Calculated properties

## zircon-type holmium arsenate
r2SCAN+rVV10 results
E_form: -2.71 eV/atom